Simulation summary

Task: estimate the DFT (r2SCAN) result for hexagonal GaMnNi.
Answer: ΔH_f -0.37 eV atom⁻¹